DFT results

Task: estimate the HSE06 on r2SCAN+rVV10 geometries result for calcium-doped wurtzite ZnS (8.33% of cation sites) (0 GPa, one Zn44Ca4S48 quasirandom supercell, lowest of the unconstrained ferroelectric switching paths found, 48 formula units) (remark: not checked against measurements).
Answer: ferroelectric switching barrier 64.6 meV per formula unit

Task: estimate the r2SCAN meta-GGA result for lutetium-doped ZrO2 in the polar Pca2_1 phase, Lu on 6.25% of cation sites with compensating V_O on 1.56% of O sites ((001) film, 0% biaxial strain, Zr30Lu2O63 SQS cell, homogeneous polarization switching via Pbcm with O crossing the cation planes) (remark: not checked against measurements).
Answer: ferroelectric switching barrier 150.8 meV per formula unit, energy difference between the reversed and initial states at fixed dopant positions 2.0 meV per formula unit and Ps = ΔP/2 along the c axis 67.5 μC cm⁻²

Task: estimate the r2SCAN meta-GGA result for Mg and V co-doped wurtzite AlN (8.33% and 4.17% of cation sites, respectively) (stress-free, one Al42Mg4V2N48 SQS, homogeneous ferroelectric reversal along the path through the layered-hexagonal nonpolar reference) (remark: not checked against measurements).
Answer: ferroelectric switching barrier 185.6 meV per formula unit, energy difference between the reversed and initial states at fixed dopant positions 4.6 meV per formula unit and Ps = ΔP/2 along the c axis 131.4 μC cm⁻²

Q: What does r2SCAN+rVV10 give for gadolinium-doped wurtzite GaN (33.3% of cation sites) ((0001) layer under equibiaxial strain of +2%, one Ga32Gd16N48 special quasi-random cell, domain-wall-free polarity inversion through the h-BN-like layered structure) (remark: not checked against measurements)?
A: The ferroelectric switching barrier is 281.6 meV per formula unit and the energy difference between the reversed and initial states at fixed dopant positions is -0.2 meV per formula unit.

Task: estimate the HSE06 on r2SCAN+rVV10 geometries result for Pca2_1 Hf0.5Zr0.5O2:La with 6.25% La on the cation sublattice and 1.56% compensating plus 3.12% uncompensated V_O on the O sublattice (σ = 0, Hf15Zr15La2O61 SQS (one configuration), homogeneous P reversal through P4_2/nmc) (remark: not checked against measurements; the tetragonal structure is distorted).
Answer: ferroelectric switching barrier 59.0 meV per formula unit

Task: estimate the r2SCAN meta-GGA result for polar orthorhombic (Pca21) HfO2 with La on 12.5% of the cation sites and compensating vacancies on 3.12% of the O sites, with the dopants filling adjacent cation planes in turn, normal to the polar phase's c axis (stress-free, Hf28La4O62 cell, uniform polarization reversal through the tetragonal structure) (remark: not checked against measurements; the polar phase is strongly distorted; the tetragonal structure is no minimum here, so the path may pass by others).
Answer: ferroelectric switching barrier 107.2 meV per formula unit, energy difference between the reversed and initial states at fixed dopant positions 92.6 meV per formula unit and Ps = ΔP/2 along the c axis 38.8 μC cm⁻²

Task: estimate the DFT-LDA result for polar orthorhombic (Pca21) Hf0.5Zr0.5O2 with Sc on 9.38% of the cation sites and V on 9.38% of the cation sites (stress-free, one quasi-random Hf13Zr13Sc3V3O64 cell, uniform polarization reversal with oxygen crossing the cation planes, through Pbcm) (remark: not checked against measurements).
Answer: ferroelectric switching barrier 102.2 meV per formula unit, energy difference between the reversed and initial states at fixed dopant positions 3.8 meV per formula unit and Ps = ΔP/2 along the c axis 71.8 μC cm⁻²

Task: estimate the DFT-LDA result for polar orthorhombic (Pca21) ZrO2 with Zn on 3.12% of the cation sites and Mo on 3.12% of the cation sites (stress-free, one quasi-random Zr30ZnMoO64 cell, uniform polarization reversal with oxygen crossing the cation planes, through Pbcm) (remark: not checked against measurements).
Answer: ferroelectric switching barrier 124.3 meV per formula unit, energy difference between the reversed and initial states at fixed dopant positions -0.7 meV per formula unit and Ps = ΔP/2 along the c axis 67.3 μC cm⁻²

Task: estimate the DFT (PBEsol) result for Ga and Lu co-doped wurtzite AlN (8.33% and 8.33% of cation sites, respectively) (0 GPa, one Al40Ga4Lu4N48 quasirandom supercell, lowest of the unconstrained ferroelectric switching paths found, 48 formula units) (remark: not checked against measurements).
Answer: ferroelectric switching barrier 84.6 meV per formula unit

Task: estimate the DFT-LDA result for wurtzite AlN with Be on 8.33% of the cation sites and Ge on 8.33% of the cation sites (stress-free, one quasi-random Al40Be4Ge4N48 cell, uniform polarization reversal through the layered hexagonal structure) (remark: not checked against measurements).
Answer: ferroelectric switching barrier 224.7 meV per formula unit, energy difference between the reversed and initial states at fixed dopant positions 0.0 meV per formula unit and Ps = ΔP/2 along the c axis 138.2 μC cm⁻²

Task: estimate the DFT (PBEsol) result for silicon-doped Hf0.75Zr0.25O2 in the polar Pca2_1 phase, Si on 3.12% of cation sites (0 GPa, one Hf23Zr8SiO64 quasirandom supercell, lowest of the unconstrained ferroelectric switching paths found, 32 formula units) (remark: not checked against measurements).
Answer: ferroelectric switching barrier 25.0 meV per formula unit

Q: What does r2SCAN+rVV10 give for erbium-doped Hf0.5Zr0.5O2 in the polar Pca2_1 phase, Er on 6.25% of cation sites with compensating V_O on 1.56% of O sites ((111) film, +2% biaxial strain, Hf15Zr15Er2O63 SQS cell, homogeneous polarization switching via Pbcm with O crossing the cation planes) (remark: not checked against measurements)?
A: The ferroelectric switching barrier is 160.7 meV per formula unit, the energy difference between the reversed and initial states at fixed dopant positions is -2.8 meV per formula unit, the Ps = ΔP/2 along the c axis is 69.8 μC cm⁻² and the Ps (⊥ film plane) is 39.7 μC cm⁻².